Computed values

compound & symmetry & case & functional & lowest optical phonon at the zone centre (negative if imaginary) [cm⁻¹] \\
\hline
4H-SiC & P63mc & +1% uniaxial strain along [11-20] & MACE-MPA-0 (machine-learned potential) & 186.0 \\
Li$_2$BiF$_5$ & I4/m & - & SevenNet-l3i5+D3(BJ) (machine-learned potential) & -64.02 \\
ordered AlP$_{0.75}$As$_{0.25}$ & Pmm2 & - & GFN1-xTB (tight binding) & 80.24 \\
PTaO$_4$ & Cmmm & - & PET-OMAD-S (machine-learned potential) & 154.7 \\